First-principles data

Q: What does scalar-relativistic r2SCAN give for a pair of neutral Y and Xe atoms in vacuum (lowest state found, positive when the dipole vector (− to +) points toward Xe)?
A: The dipole moment at R = 0.8 Å is 0.84 D, the dipole moment at R = 0.9 Å is 1.52 D, the dipole moment at R = 1 Å is 2.08 D, the dipole moment at R = 1.1 Å is 1.92 D, the dipole moment at R = 1.2 Å is 1.10 D and the dipole moment at R = 1.3 Å is 0.96 D.

Task: estimate the DFT (r2SCAN) result for a free-standing (0001) nanofilm (thickness 0.44 nm) of NbSi2 in P6222 (2 ML, T = 300 K, I ∥ [10-10]) (remark: not checked against measurements).
Answer: width-normalised ballistic conductance for a chemical potential shift of -0.2 eV 3.43 G₀/nm, width-normalised ballistic conductance for a chemical potential shift of -0.1 eV 4.02 G₀/nm, width-normalised ballistic conductance for a chemical potential shift of +0.1 eV 4.38 G₀/nm and width-normalised ballistic conductance for a chemical potential shift of +0.2 eV 3.75 G₀/nm

Q: What does r2SCAN on HSE06 geometries give for the N_{i}–H_{i} complex in wurtzite AlN in P63mc (charge +1, spin 1/2, about C1 symmetry, nucleus: N with 4 Al at 1.85 to 1.90 Å, 2.77 Å from the atom with the most spin)?
A: The ¹⁴N NQCC is -0.44 MHz and the spin density integrated over the atom's Voronoi cell is 0.026 electrons.

Task: estimate the DD-RSH-CAM result for S on O's site in cubic Y2O3 in Ia-3 (remark: the host's gap may be too wide).
Answer: (2+/0) CTL above the VBM 2.78 eV and (2+/0) CTL below the CBM 4.30 eV

Task: estimate the harmonic transition-state theory on rev-vdW-DF2 result for the reaction Al(C2H5)Cl2* → Al(C2H5)Cl* + Cl* on Al/Co-terminated CoAl(110) (remark: this method missed its lab check on barriers; the saddle is mainly another motion than the bond's breaking).
Answer: log10 of the forward rate constant in s⁻¹ at 200 °C 12.3, log10 of the forward rate constant in s⁻¹ at 300 °C 12.3, log10 of the forward rate constant in s⁻¹ at 400 °C 12.3, log10(k_rev/s⁻¹) at 300 °C, per site at unit coverages 8.7 and log10 γ at 300 °C, γ = reaction probability per gas-surface collision 0.0

Task: estimate the r2SCAN-D4//PBE0-D3(BJ) result for the gas-phase reaction TeHMe → TeMe + H (remark: spin-orbit coupling is treated only roughly).
Answer: ΔH_diss(298 K) of the bond 261.2 kJ mol⁻¹

Q: What does HSE06-D3(BJ)//r2SCAN+rVV10 give for the reaction O-W(NtBu)2(NMe2)* + H2O → O-W(NtBu)2(OH)* + HNMe2 (co-reactant's ligand exchange; following O-H* + W(NtBu)2(NMe2)2 → O-W(NtBu)2(NMe2)* + HNMe2; the grafted W is bonded to one O and one OH of the surface) on a-InGaZnO4 surface, OH coverage 6.9 nm⁻² (surface supercell of 1.16 nm²) (remark: r2SCAN+rVV10 missed its lab check on barriers; a higher saddle may lie on the way; one patch of a glass that a learned potential made)?
A: The forward reaction barrier from the adsorbed state is 1.34 eV, the transition state energy with respect to the isolated reactants is 0.42 eV and the backward barrier from the adsorbed products is 0.69 eV.

Q: What does HSE06 (relaxed in HSE06) give for interstitial O in amorphous Ga-Zn oxide (Ga:Zn = 2:1) (at a site where it rests at charge 0 as a peroxide ion, with O bonded to Ga at 2.06 Å, Ga at 2.22 Å, and O bonded to Ga at 1.95 Å, Ga at 2.08 Å) (remark: a learned potential made the glass; not checked against measurements, and a related check on crystals missed; one site in one model)?
A: The (0/-) CTL below the CBM is 1.32 eV, the (-/2-) CTL below the CBM is 1.54 eV, the (0/2-) CTL above the VBM is 1.40 eV, the (0/-) CTL above the VBM is 1.51 eV and the (-/2-) CTL above the VBM is 1.29 eV.